With PBEsol, we obtain for OsBa2P2 (space group #139) (pressurized to 3 GPa) (remark: doubtful: the average over energy may be far from the value at the Fermi level itself, and can even change the other way) a density of states N(E) averaged over approximately EF ± 0.2 eV of 0.468 states/eV per atom and a spin polarisation near the Fermi level of -30.69 %.

Calculations on rhombohedral arsenic (+1.5% [11-20] uniaxial strain) with BLYP (remark: doubtful: the k-mesh, or the interpolation on it, may be too coarse) yield a density of states N(E) averaged over approximately EF ± 0.2 eV of 0.084 states/eV per atom.

Calculations on Zn2Cu2Pd (space group #166) with r2SCAN+SOC yield a density of states N(E) averaged over approximately EF ± 0.2 eV of 0.231 states/eV per atom.

Calculations on Ag5Al2 (space group I4/mmm) (at 5 GPa) with PBEsol yield a density of states N(E) averaged over approximately EF ± 0.2 eV of 0.226 states/eV per atom.

With HSE06, we obtain for Na2Zn2GeSn (space group #187) (cell parameters taken from Sr2Zn2GeSn) a density of states N(E) averaged over approximately EF ± 0.2 eV of 0.431 states/eV per atom, an elastic modulus C11 of 61.79 GPa, an elastic modulus C12 of 22.85 GPa, an elastic modulus C13 of 13.22 GPa, an elastic modulus C33 of -0.14 GPa and an elastic modulus C44 of 4.27 GPa.

Calculations on RePd2Co (space group I4/mmm) (on the lattice of MnPd2Co) with LDA yield a density of states N(E) averaged over approximately EF ± 0.2 eV of 1.074 states/eV per atom, an average band velocity magnitude at EF of 3.144 10⁵ m/s and a maximum atom-resolved spin moment of 0.000 μB.

Experiment gives Pd (Fm-3m) a shear modulus of 44 GPa (fcc), a Young's modulus of 124 GPa (in tension), a C11 of 227 GPa (fcc, 300 K) and a C12 of 176 GPa (cubic, single crystal, 298 K, adiabatic). With r2SCAN, we obtain for face-centered cubic palladium a density of states N(E) averaged over approximately EF ± 0.2 eV of 2.167 states/eV per atom, an average band velocity magnitude at EF of 2.941 10⁵ m/s, a modulus of rigidity (Hill average) of 42.34 GPa, a Hill-averaged Young's modulus of 118.1 GPa, an elastic modulus C11 of 217.5 GPa and an elastic modulus C12 of 171.6 GPa.

Calculations on Cu2LiMg3 (space group #123) with LDA yield a density of states N(E) averaged over approximately EF ± 0.2 eV of 0.342 states/eV per atom.

Calculations on Al2NiPt (space group #123) with MS-PBEl yield a density of states N(E) averaged over approximately EF ± 0.2 eV of 0.377 states/eV per atom, an average band velocity magnitude at EF of 7.691 10⁵ m/s and an energy difference ΔE with respect to the Fm-3m phase of 27.42 meV per atom.

Calculations on TiSnPtSe6 (space group P3m1) (+2% uniaxial strain along [1-100]) with r2SCAN+D3(BJ) yield a density of states N(E) averaged over approximately EF ± 0.2 eV of 0.157 states/eV per atom, a strain energy of 3.226 meV per atom and a longitudinal stress in uniaxial tension (+) or compression (−) of 2.245 GPa.

Calculations on Cu6NAsBi2 (space group #225) with vdW-DF-C09 yield a density of states N(E) averaged over approximately EF ± 0.2 eV of 0.795 states/eV per atom.

With r2SCAN, we obtain for Hf4N3 (space group C2/m) (-3% biaxial strain in the (001) plane, other dimensions held) a density of states N(E) averaged over approximately EF ± 0.2 eV of 0.330 states/eV per atom, a strain energy of 43.40 meV per atom and an average in-plane stress (σxx + σyy)/2 (tensile > 0) of -18.75 GPa.

With HSE06, we obtain for PdIrRu4Ge2 (space group #115) a density of states N(E) averaged over approximately EF ± 0.2 eV of 0.393 states/eV per atom.

Calculations on Sn2CuTe3 (space group #71) (uniaxial [100] strain of +3.6%, laterally clamped) with r2SCAN yield a density of states N(E) averaged over approximately EF ± 0.2 eV of 0.408 states/eV per atom, a strain energy of 8.482 meV per atom and a longitudinal stress in uniaxial tension (+) or compression (−) of 2.717 GPa.

With r2SCAN+SOC, we obtain for Ta4SnC2As (space group P-6m2) (+2.4% biaxial strain in the (0001) plane, other dimensions held) a density of states N(E) averaged over approximately EF ± 0.2 eV of 0.350 states/eV per atom.

Calculations on rutile WO2 (space group P42/mnm) (at 4.5 GPa) with N12-SX yield a density of states N(E) averaged over approximately EF ± 0.2 eV of 0.146 states/eV per atom.

Calculations on Pt3Mo (space group #194) with MS-B86bl yield a density of states N(E) averaged over approximately EF ± 0.2 eV of 0.675 states/eV per atom and an energy difference ΔE with respect to the Pmmn phase of 50.12 meV per atom.

Calculations on WTiN (space group #129) with PBEsol+SOC yield a density of states N(E) averaged over approximately EF ± 0.2 eV of 0.640 states/eV per atom.

Calculations on Hg2Mg2S3Se (space group #166) with r2SCAN+rVV10 yield a density of states N(E) averaged over approximately EF ± 0.2 eV of 0.152 states/eV per atom.

Calculations on A15 PtMo3 (space group #223) with PBEsol yield a density of states N(E) averaged over approximately EF ± 0.2 eV of 0.905 states/eV per atom.

Calculations on Nb7Si (space group #139) with LAK yield a density of states N(E) averaged over approximately EF ± 0.2 eV of 1.121 states/eV per atom.

Calculations on Cu3CoHf4 (space group #25) with MVS yield a density of states N(E) averaged over approximately EF ± 0.2 eV of 0.850 states/eV per atom.

With PBEsol, we obtain for FeCo2Ge (space group P4/mmm) (-0.8% biaxial strain in the (001) plane) a density of states N(E) averaged over approximately EF ± 0.2 eV of 0.855 states/eV per atom, an average band velocity magnitude at EF of 2.462 10⁵ m/s, a spin polarisation near the Fermi level of -59.49 %, a maximum atom-resolved spin moment of 2.670 μB, a magnetocrystalline anisotropy K per atom (K > 0 for an easy axis) of -0.052 meV per atom and a MCA energy density (+ easy axis, − easy plane) of -0.736 MJ/m³.

With MS-PBEl, we obtain for ZrCrCu (space group P4/nmm) (remark: not the ground state; doubtful) a density of states N(E) averaged over approximately EF ± 0.2 eV of 1.107 states/eV per atom.